DFT results

compound  symmetry  case  functional  mean atomic volume [Å^3/atom]
GaBP₂  R3m, no. 160  (0001) in-plane biaxial strain of -2%  r²SCAN  15.5